Compound  Case  Theory  Remark  Result
non-polar orthorhombic (Pbcn) HfO2 with Mg on 3.12% of the cation sites and W on 3.12% of the cation sites  stress-free, one quasi-random Hf30MgWO64 cell  r2SCAN meta-GGA  not checked against measurements  calculated E<sub>gap</sub> (counting any defect levels) 3.35 eV
the 180° domain wall on (110) in polar orthorhombic (Pca21) Hf0.5Zr0.5O2  with the tetragonal pattern kept and the polar layers in register, cations ordered in planes that alternate along c  r2SCAN+rVV10  not checked against measurements  calculated E<sub>gap</sub> (of a single domain, on the supercell's k-mesh) 4.52 eV; calculated E<sub>gap</sub> (with the walls, on the supercell's k-mesh) 4.37 eV; valence band maximum referenced to the monodomain VBM 0.14 eV; conduction band edge relative to a single domain's -0.01 eV
layered hexagonal (held flat) ZnO with Be on 8.33% of the cation sites  clamped to the wurtzite phase's (0001) plane at -2% biaxial strain, one quasi-random Zn44Be4O48 cell  HSE06 on r2SCAN+rVV10 geometries  this method missed its lab check  calculated E<sub>gap</sub> (counting any defect levels) 2.88 eV
Ca/Sn co-doped zinc-blende AlN (12.5% Ca and 12.5% Sn, as fractions of cation sites)  stress-free, one quasi-random Al36Ca6Sn6N48 cell  HSE06 on r2SCAN+rVV10 geometries  this method missed its lab check  calculated E<sub>gap</sub> (counting any defect levels) 2.69 eV
polar orthorhombic (Pca21) HfO2 with Tb on 6.25% of the cation sites and compensating vacancies on 1.56% of the O sites  stress-free, one quasi-random Hf30Tb2O63 cell, uniform polarization reversal with oxygen crossing the cation planes, through Pbcm  HSE06 on r2SCAN+rVV10 geometries  4f levels left out  calculated E<sub>gap</sub> (at the transition state) 4.83 eV
polar orthorhombic (Pca21) ZrO2 with Zn on 6.25% of the cation sites and Mo on 6.25% of the cation sites  stress-free, one quasi-random Zr28Zn2Mo2O64 cell, uniform polarization reversal with oxygen crossing the cation planes, through Pbcm  HSE06 on r2SCAN+rVV10 geometries  -  calculated E<sub>gap</sub> (at the transition state) 3.22 eV
layered hexagonal phase of ZnO containing lithium at 4.17% and scandium at 4.17% of the cation sites, constrained to stay flat  stress-free, one quasi-random Zn44Li2Sc2O48 cell  r2SCAN meta-GGA  the same calculation in HSE06 missed its lab check  calculated E<sub>gap</sub> (counting any defect levels) 1.53 eV
HfSSe(Se-Hf-S)/SnS<sub>2</sub> in AbC AbC stacking, HfSSe on top and its atoms listed from the bottom  sites lettered from the bottom, anions in capitals, strained to a common lattice  r2SCAN+rVV10  not checked against measurements  calculated E<sub>gap</sub> 0.91 eV
polar orthorhombic HfO<sub>2</sub> with Sn substituting for 6.25% of the cations  (111) film at +2% biaxial strain, one quasi-random Hf30Sn2O64 cell, uniform polarization reversal through the tetragonal structure  HSE06 on r2SCAN+rVV10 geometries  the tetragonal structure is distorted  calculated E<sub>gap</sub> (at the transition state) 5.78 eV
wurtzite ZnO with zirconium substituted on 2.08% of cation sites and a compensating cation-vacancy concentration of 2.08% of cation sites  stress-free, one quasi-random Zn46ZrO48 cell  HSE06 hybrid DFT  this method missed its lab check  calculated E<sub>gap</sub> (counting any defect levels) 2.33 eV
layered hexagonal phase of Al<sub>0.67</sub>Sc<sub>0.33</sub>N containing zinc at 4.17% and hafnium at 4.17% of the cation sites, constrained to stay flat  stress-free, one quasi-random Al28Sc16Hf2Zn2N48 cell  r2SCAN meta-GGA  the same calculation in HSE06 missed its lab check  calculated E<sub>gap</sub> (counting any defect levels) 1.84 eV
bilayer of WSiGeN4 (N-Si-N-W-N-Ge-N from the bottom) on MoSi2N4 in AbBcBbA CaAbAaC stacking  sites lettered from the bottom, anions in capitals, strained to a common lattice  r2SCAN+rVV10  not checked against measurements  calculated E<sub>gap</sub> 1.31 eV
polar orthorhombic (Pca21) HfO2 with Ca on 3.12% of the cation sites, compensating vacancies on 1.56% of the O sites and uncompensated vacancies on 3.12% of the O sites  stress-free, one quasi-random Hf31CaO61 cell  DFT (PBEsol)  not checked against measurements  calculated E<sub>gap</sub> (counting any defect levels) 1.42 eV
polar orthorhombic (Pca21) Hf0.5Zr0.5O2 with Gd on 12.5% of the cation sites, Si on 6.25% of the cation sites and compensating vacancies on 3.12% of the O sites  stress-free, one quasi-random Hf13Zr13Gd4Si2O62 cell  HSE06 hybrid DFT  not checked against measurements; the polar phase is strongly distorted; a more distorted form of the stress-free polar phase is lower; 4f levels left out  calculated E<sub>gap</sub> (counting any defect levels) 5.51 eV
rock salt Al0.75Sc0.25N with Mg on 8.33% of the cation sites and Hf on 8.33% of the cation sites  stress-free, one quasi-random Al28Sc12Hf4Mg4N48 cell  HSE06 on r2SCAN+rVV10 geometries  this method missed its lab check  calculated E<sub>gap</sub> (counting any defect levels) 2.36 eV
t-ZrO<sub>2</sub>:Sc (P42/nmc) with 12.5% Sc on the cation sublattice and 3.12% charge-compensating V_O on the O sublattice  clamped to the polar phase's (111) plane at +2% biaxial strain, in its own lowest orientation, one quasi-random Zr28Sc4O62 cell  HSE06 on r2SCAN+rVV10 geometries  not checked against measurements; the tetragonal cell is distorted, and is tetragonal only on average  calculated E<sub>gap</sub> (counting any defect levels) 5.56 eV